Compound & Case & Method & Remark & log10 of the upper limit to the total single-step unimolecular decomposition rate via monomers in s⁻¹ at 100 °C & log10 of the upper limit to the total single-step unimolecular decomposition rate via monomers in s⁻¹ at 200 °C & log10 of the upper limit to the total single-step unimolecular decomposition rate via monomers in s⁻¹ at 300 °C & log10 of the upper limit to the total single-step unimolecular decomposition rate via monomers in s⁻¹ at 400 °C & Temperature at which an upper bound on the total one-step unimolecular decomposition rate by way of monomers reaches 0.01 s⁻¹ [°C] \\
\hline
gaseous IrCl3 & 10 Pa in 100 Pa of N2 & unimolecular rate theory on ωB97M(2)//PBE0-D3(BJ) & the same calculation in ωB97M-V missed its lab check on main-group rates; the vapour is mostly oligomers, which may decompose faster; faster routes may be missing; spin-orbit coupling is treated only roughly & -31.3 & -20.6 & -13.8 & -9.1 & 665 \\